DFT results

formula; symmetry; method; spectral width of the hyperbolic regime [eV]; absorptive part ε_2 of the interband dielectric function averaged from 800 to 2500 nm
CoPd3; R-3m; r²SCAN; 0.00; 48
Ta4Nb5Mo; P4/mmm; r²SCAN; 0.00; 15